Calculated properties

compound  symmetry  case  method  remark  result
β-Ga2O3  -  carbon–tin complex (CO–SnGa), charge 0, spin 1/2, on the Ga site with 6 O at a mean 2.00 Å and the O site with 3 Ga at a mean 1.87 Å, about Cs symmetry, nucleus: O with 3 Ga at 1.84 to 1.96 Å, 2.75 Å from the atom with the most spin  HSE06  this charge is never the stable one  principal ¹⁷O hyperfine value (smallest in size) -23.7 MHz; principal ¹⁷O hyperfine value (middle in size) -23.8 MHz; principal ¹⁷O hyperfine value (largest in size) -46.2 MHz; core-polarization part of the isotropic ¹⁷O hyperfine coupling 5.81 MHz
AuAl2  Fm-3m  free-standing 2.34 nm thick (110) film, 11 atomic layers  RPBE on rescaled r2SCAN geometries  -  density of states at the Fermi level 0.322 states/(eV atom)
dissociation of adsorbed IrCl3 into adsorbed IrCl2 and Cl on CH3-precovered Ir(111) (7.8 CH3 per nm²)  -  lateral cell area: 1.03 nm²  rev-vdW-DF2  this method missed its lab check on clean surfaces' barriers  activation barrier from the adsorbed reactant 0.72 eV; energy of the transition state relative to the gas-phase reactant -1.63 eV; energy of the transition state less that on the clean surface, both relative to the gas 2.71 eV
HfO2/SiO2 on strained Si0.75Ge0.25(001) lattice-matched in plane to Si  -  Si atom (bonded to 3 Si at 2.36 to 2.38 Å and 1 Ge at 2.42 Å; 5.6 Å from the defect's centre; 1.7 Å into the Si0.75Ge0.25 from the Si0.75Ge0.25/SiO2 interface at the channel's upper face) at interstitial H (charge 0; spin moment 1 μB; 1.4 Å into the amorphous SiO2 from the Si0.75Ge0.25/SiO2 interface at the channel's upper face) in a stack  r2SCAN ΔSCF on HSE06 geometries  atoms' shifts narrowly missed their lab check; one small model of the interface; the alloy is an ordered stand-in; the mean of any spin-split line; the frozen core made Si's shifts 12% too large in test molecules  core-level Si 2p binding-energy shift (relative to the same atom without the defect) -0.01 eV
amorphous oxide of In and Ga in the atomic ratio 1:2  -  Ga atom (bonded to 5 O; 2.39 Å from the defect) at an O vacancy holding two H (charge +2; as one H on metal and a hydroxyl; the missing O was bonded to 2 In and 1 Ga; nearest metals Ga at 1.9 Å, In at 2.7 Å, Ga at 3.0 Å, Ga at 3.2 Å and In at 3.4 Å)  r²SCAN  not checked against measurements; a learned potential made the glass; without the cell's charged background, about 0.2 eV higher per unit of positive charge; with the core hole its sign may differ  initial-state Ga 1s binding-energy shift (relative to its element's mean in the defect-free film) 0.32 eV; initial-state Ga 1s binding-energy shift (relative to the same atom without the defect) 0.77 eV
reaction Al(EtCp)Cl2* → Al(EtCp)Cl* + Cl* on Al-terminated NiAl(100)  -  -  rev-vdW-DF2  this method missed its lab check; an adsorbate's ring lies on the surface, and has nearly left its metal  activation barrier from the adsorbed reactant 0.33 eV
amorphous indium gallium zinc oxide with an atomic ratio of In:Ga:Zn = 2:1:3  -  O atom (bonded to 1 In, 1 Ga and 1 Zn; 2.92 Å from the defect) at an O vacancy holding one H (charge -1; as H on metal; the missing O was bonded to 2 In and 1 Ga; nearest metals Ga at 2.0 Å, In at 2.4 Å, In at 2.4 Å, Zn at 3.1 Å and Ga at 3.1 Å)  HSE06 on r2SCAN geometries  such values missed their lab check; a learned potential made the glass; it may ionize in a larger cell; metals trap two of the electrons, and in HSE06 such forms are almost never as stable as charge +1; includes a lasting rearrangement of the glass  quadrupole coupling C_Q of ¹⁷O 5.75 MHz
α-cristobalite SiO2(101) with a single-silanol density of 4.9 nm⁻²  -  reaction Mg-O-H* + SiH3(NiPr2) → Mg-O-SiH3* + HNiPr2 (next cycle's ligand exchange; following O-H* + MgCp2 → O-Mg(C5H5)* + CpH and then O-Mg(C5H5)* + H2O → O-Mg(OH)* + CpH; the grafted Mg is bonded to two O and one OH of the surface), lateral cell size 1.63 nm²  HSE06-D3(BJ)//r2SCAN+rVV10  the reference surface relaxed to a lower form; the starting fragment isn't quite the equation's; the surface rearranged as it relaxed  calculated gap of the thin slab with its surface states (before the step) 6.38 eV; highest occupied level of the slab (before the step, relative to vacuum) -7.51 eV; lowest unoccupied level of the slab (before the step, relative to vacuum) -1.13 eV; calculated gap of the thin slab with its surface states (after the step, with any gaseous product gone) 6.50 eV; highest occupied level of the slab (after the step, with any gaseous product gone, relative to vacuum) -7.75 eV; lowest unoccupied level of the slab (after the step, with any gaseous product gone, relative to vacuum) -1.25 eV
the gas-phase protolysis AlH(CH3)2 + (CH3)2NNH2 → Al(CH3N(CH3)NH)(CH3)2 + H2  -  -  CCSD(T)//ωB97X-D3(BJ)  the same calculation in ωB97M-V missed its lab check on activation energies  activation enthalpy at 298 K (from separated reactants, singlet path) -1.5 kJ/mol
HCO adsorbed on Ru(10-15) precovered with 1.8 PhEt per nm²  -  1.69 nm² cell, PhEt: ethylbenzene  optB88-vdW//rev-vdW-DF2  the same calculation in rev-vdW-DF2 missed its lab check on clean surfaces; the clean surface's cell may differ in width  change in adsorption energy from the clean surface (positive if weaker) 0.05 eV
4H-SiC  -  gallium–titanium complex (GaSi–TiSi), 4H, charge -1, sites Si[4 C, 1.89–1.90 Å] and Si[4 C, 1.88–1.89 Å]  r²SCAN  -  Bader charge of C (one atom 1.2 Å from the defect's centre) -2.28 e; Bader charge of C (mean over 4 atoms 2.5 Å from the defect's centre) -2.56 e; Bader charge of Si (one atom 2.7 Å from the defect's centre) 2.79 e; Bader charge of C (mean over 2 atoms 3.4 Å from the defect's centre) -2.56 e; Bader charge of Si (one atom 3.5 Å from the defect's centre) 2.77 e; Bader charge of Si (mean over 4 atoms 4.1 Å from the defect's centre) 2.77 e
amorphous indium gallium zinc oxide with an atomic ratio of In:Ga:Zn = 1:2:1  -  O atom (bonded to 2 Ga and 1 Zn; 3.39 Å from the defect) at an O vacancy (charge +2; the missing O was bonded to 2 Ga and 1 Zn; nearest metals Ga at 2.5 Å, Zn at 2.7 Å, Ga at 2.7 Å, Ga at 2.9 Å and Ga at 3.1 Å)  LAK on r2SCAN geometries  such values missed their lab check; a learned potential made the glass  quadrupole coupling C_Q of ¹⁷O 5.15 MHz
anatase TiO2  -  aluminum–fluorine complex (AlTi–FO), charge +1, spin 1/2, about C1 symmetry, nucleus: Ti with 6 O at 1.84 to 2.07 Å, 2.07 Å from the atom with the most spin  HSE06  a lower, rearranged state exists  net p spin on the atom (in its PAW sphere) -0.003 electrons; net d spin on the atom (in its PAW sphere) -0.023 electrons
m-HfO2  -  tin–copper complex (Sn_Hf–Cu_i), charge 0, spin 1/2, about C1 symmetry, nucleus: O with 2 Hf at 2.02 to 2.12 Å and 1 Sn at 2.17 Å, 2.17 Å from the atom with the most spin  HSE06  this charge is never the stable one  net p spin on the atom (in its PAW sphere) 0.065 electrons
excess Al atom in non-crystalline La2Hf2O7  -  cell average, taking the minimum-energy configuration from each cell  PBEsol on r2SCAN geometries  not checked against measurements; a learned potential made the glass; charge or spin leaves the guest in some cells; a charge between them is left out, as it didn't stay on the guest  transition level above valence band (+3/+1) 3.10 eV
cubic GaAs  -  vanadium at the gallium position, charge -1, spin 3/2, about C3v symmetry, nucleus: As with 3 Ga at 2.42 to 2.44 Å and 1 V at 2.51 Å, 2.51 Å from the atom with the most spin, mean of 3 alike  DD-PBE0 on HSE06 geometries  -  quadrupole coupling eQVzz/h of ⁷⁵As -92.7 MHz; net spin on the atom (in its Voronoi cell) -0.004 electrons
indium gallium zinc oxide InGaZnO4  #10  tungsten–vacancy complex (WIn–VGa), Ga and Zn ordered in rows, charge -1, spin 1/2, on the In site with 6 O at a mean 2.19 Å, about C1 symmetry, nucleus: Ga with 5 O at 1.85 to 2.15 Å, 3.67 Å from the atom with the most spin  PBEsol on HSE06 geometries  sensitive to the k-mesh; the isotropic part lacks core polarization  isotropic ⁶⁹Ga hyperfine coupling a 23.0 MHz; axial ⁶⁹Ga hyperfine coupling b (A∥ = a + 2b) 1.09 MHz
InP(110) + 5.4 Cl/nm² (adsorbed on the bare surface)  -  A = 1.47 nm² per surface cell  r2SCAN+rVV10  a rebuilt layer, which a real surface needn't reach; from a provisional projection  mean Cl-In ICOHP (added Cl bonded to 2 In) -3.55 eV; mean Cl-In bond order ICOBI (added Cl bonded to 2 In) 0.52
(110) face of zinc-blende ZnS covered with one H2S per outermost zinc atom, with one in three molecules dissociated into SH and H  -  band of the S-H stretch of hydrogen-bonded SH2 bonded to Zn (one mode per cell) at the reacting site before the step S-H* + SiMe3(NMe2) → S-SiMe3* + HNMe2, A_cell = 1.2 nm²  r2SCAN+rVV10  -  harmonic wavenumber 2242 cm-1; harmonic wavenumber with D in place of H 1612 cm-1
TiN  Fm-3m  Ir migration by the vacancy mechanism, on Ti's site, paired with a vacancy of Ti  RPBE on r2SCAN geometries  not checked against measurements  solute-vacancy binding energy (positive if they attract) 0.39 eV
bare (111) surface of cubic bixbyite Y2O3  -  F atom (bonded to 3 Y of the surface) of reacted MoF6 (split into F5Mo (on O and Y) and F (on Y)), adsorbate coverage of 0.52 per nm²  r2SCAN on r2SCAN+rVV10 geometries  other products may be lower  Bader charge of F (ground state) -0.85 e; Bader charge of F (with the core hole, counting its charge) -0.04 e; adsorbate's gain of Bader electrons with the core hole (which overstates the charge transfer) 0.15
NbN(100) from a bare start, with 2.6 N per nm² substituted, each by 3 F  -  A = 0.78 nm² per surface cell  r2SCAN+rVV10  -  mean Bader charge before the modification (surface Nb bonded to 1 F of the added atoms) 1.81 e; mean Bader charge after the modification (surface Nb bonded to 1 F of the added atoms) 2.04 e; mean length of the intact back bonds to N before the modification (surface Nb bonded to 1 F of the added atoms) 2.186 Å; mean length of the intact back bonds to N after the modification (surface Nb bonded to 1 F of the added atoms) 2.203 Å
Al  #225  Hf impurity  RPBE on r2SCAN geometries  the same calculation in r2SCAN missed its lab check on differences between solutes  equilibrium activation energy of diffusion by vacancies, from its most stable site 1.78 eV
Al(iPr-amd)(CH3)* on Ni2Al3(10-11), Al termination  -  iPr-amd: N,N'-diisopropylacetamidinate  rev-vdW-DF2  -  longest C-N bond length within the adsorbate 1.57 Å